Simulation summary

compound; symmetry; case; theory; remark; E_vac − E_CBM [eV]
Ti₂VSn₂S₁₀; C2/m; sheet, 1-layer-thick film; HSE06+D3(BJ); doubtful: this k-mesh is coarse for a metal; 5.88
Pb₃S₂Se; Immm; (100) surface plane, 8.4 Å thick film; HSE06 hybrid DFT; -; 3.10
Tl4InI5; Immm; (010) surface, 13.7 Å film; mBEEF; -; 2.69
YScInN₃; P4/nmm; (100) surface plane, 6.6 Å thick film; r2SCAN meta-GGA; -; 2.98
ordered GeS₀.₅Te₀.₅; P2₁/m; (010) surface plane, 4.0 Å thick film; DFT-LDA; -; 4.28
ordered In₀.₈Ga₀.₂P₀.₆As₀.₄; Imm2; (100) surface plane, 8.3 Å thick film; HSEsol; -; 3.77
delta-lithium aluminate; -; (110) surface plane, 8.2 Å thick film; DFT (PBEsol); -; 2.11
Ba₂NiF₆; -; (0001) film, roughly 9 angstroms thick, using the ordered phase's crystallographic axes, outermost barium atoms replaced by lead; DFT (PBEsol); -; 3.76